Calculated properties

Compound  Space group  Case  Functional  Remark  Isotropic ⁷⁷Se hyperfine coupling a [MHz]  Axial ⁷⁷Se hyperfine coupling b (A∥ = a + 2b) [MHz]
InGaZnO4  P2/m  Se on O's site, Ga and Zn ordered in rows, charge +3, spin 1/2, on the O site with 1 Ga and 3 In at a mean 2.15 Å, about C1 symmetry, nucleus: Se with 1 O at 1.84 Å, 2 In at 2.50 to 2.89 Å and 1 Ga at 2.63 Å, part of the defect and with the most spin  DD-PBE0 on HSE06 geometries  this charge is never the stable one; the isotropic part lacks core polarization  741  251
wurtzite ZnO  P6_3mc  Se_O, charge +1, spin 1/2, about C1 symmetry, nucleus: Se with 4 Zn at 2.38 to 2.49 Å, part of the defect and with the most spin  r2SCAN on HSE06 geometries  the isotropic part lacks core polarization; in a test radical the isotropic part was over 25% off the all-electron value  31.2  191
diamond cubic Si  -  (Se_Si + V_Si) complex, charge +1, spin 1/2, about Cs symmetry, nucleus: Se with 3 Si at 2.43 to 2.44 Å, part of the defect, 3.9 Å from the atom with the most spin  PBEsol on HSE06 geometries  rough, as it's sensitive to the k-mesh; the isotropic part lacks core polarization; in a test radical the isotropic part was over 25% off the all-electron value  50.0  -0.47